{"compound": "TiNiPd2", "space_group": "P4/mmm", "system": "(212) surface, no spin", "method": "r2SCAN", "work function Φ [eV]": 4.44}
{"compound": "wurtzite lithium fluoride", "observed": "LiF (Fm-3m): cohesive energy 849 kJ/mol (enthalpy of atomization); LiF (NaCl type, Fm-3m): density 2.64 g/cm³", "method": "r2SCAN", "density [g cm⁻³]": 2.19, "cohesive energy Ec [eV per atom]": 4.37}
{"compound": "monoclinic Ca2WO5", "space_group": "P2_1", "method": "r2SCAN+U", "K0 [GPa]": 106}
{"compound": "K3MgTiBr9", "space_group": "P63", "method": "r2SCAN", "density [g cm⁻³]": 3.38, "energy relative to the most stable decomposition products [meV per atom]": 16, "cohesive energy Ec [eV per atom]": 3.21}
{"compound": "monoclinic PrRuO4", "space_group": "P2_1/c", "method": "PBEsol+U, on the structure from r2SCAN+U, of the electrons alone, at long wavelengths", "refraction index": 3.065, "refractive index anisotropy (Δn)": 0.408}
{"compound": "tetragonal BaPb4O5", "space_group": "P4/n", "method": "HSEsol", "calculated smallest valence-to-conduction band separation at the same k-point [eV]": 2.75, "calculated SOC-corrected band gap [eV]": 2.70, "density [g cm⁻³]": 8.13, "energy relative to the most stable decomposition products [meV per atom]": 54}
{"compound": "orthorhombic PdTe4", "space_group": "Pmna", "method": "r2SCAN+rVV10", "shear modulus μ [GPa]": 11, "E [GPa]": 31}
{"compound": "hexagonal niobium diboride", "method": "anisotropic Eliashberg theory in r2SCAN", "Tc (anisotropic Eliashberg, r2SCAN, any SOC correction included) [K]": 13.1}
{"compound": "tetragonal Rh2VO6", "space_group": "P4_2/mnm", "system": "double counting: fixed, bands: r2scan, kelvin: 600", "method": "r2SCAN+DMFT at 600 K with a fixed double counting", "remark": "with mostly assumed scattering", "electronic thermal conductivity κe in the paramagnetic state at 600 K from DMFT [W/m-K]": 3.4}
{"compound": "triclinic LiDy4MgHfTaO12", "space_group": "P-1", "system": "gap: G0W0", "method": "G₀W₀@r2SCAN", "remark": "4f levels left out", "calculated lowest direct QP bandgap (G0W0, before subtracting the exciton binding energy) [eV]": 6.48}
{"compound": "monoclinic PbSe4", "space_group": "P2_1", "method": "HSE06", "calculated E_gap [eV]": 1.59}
{"compound": "Fe2TaW3O12", "space_group": "P-1", "method": "r2SCAN", "mean atomic volume [Å3/atom]": 11.8}